Simulation summary

| Crystal | Space group | Functional | Remark | Result |
|---|---|---|---|---|
| purple gold (AuAl2) | - | PBEsol + Boltzmann transport | the same calculation in r2SCAN missed its lab check | electron mean free path λ at 295 K, from the ρλ product and the phonon-limited resistivity 17.6 nm; electronic mean free path at 295 K, weighted by contribution to the current 19.0 nm |
| YCo2B2 | I4/mmm | PBEsol + Boltzmann transport | the same calculation in r2SCAN missed its lab check | λa at 295 K, electron mean free path from (ρλ)_a/ρph,a 12.8 nm; EMFP at 295 K, ∥ c (ρλ product / phonon-limited resistivity) 11.5 nm; λe along a (current-weighted, T = 295 K) 13.2 nm; current-weighted electron mean free path along the c axis at 295 K 12.3 nm |
| Pd2Be | I4/mmm | r2SCAN + Boltzmann transport | this method missed its lab check | λa at 295 K, electron mean free path from (ρλ)_a/ρph,a 29.7 nm; EMFP at 295 K, ∥ c (ρλ product / phonon-limited resistivity) 21.0 nm; λe along a (current-weighted, T = 295 K) 32.5 nm; current-weighted electron mean free path along the c axis at 295 K 22.6 nm |
| half-Heusler MgNiSb | F-43m | r2SCAN + SOC + Boltzmann transport | the same calculation in r2SCAN missed its lab check | electron mean free path λ at 295 K, from the ρλ product and the phonon-limited resistivity 12.0 nm; electronic mean free path at 295 K, weighted by contribution to the current 13.1 nm |